triclinic BaAu6Ge4 (P1, no. 1); r2SCAN; nearest neighbours (Au–Ge): 2.49 Å; nearest neighbours (Ba–Au): 3.33 Å
LaPt5Sb (R-3); r2SCAN; mean Bader charge (La): 1.73 e; mean Bader charge (Pt): -0.50 e; mean Bader charge (Sb): 0.79 e
orthorhombic LiLuMnO3 (Cmcm, no. 63); r²SCAN+U; volume: 14 Å³/atom
orthorhombic MgZn2Br6·6H2O (Immm, no. 71); r²SCAN+rVV10; mean Bader basin volume (Mg): 4.6 Å³; mean Bader basin volume (Zn): 13.8 Å³; mean Bader basin volume (O): 18.6 Å³; mean Bader basin volume (H): 2.4 Å³; mean Bader basin volume (Br): 39.1 Å³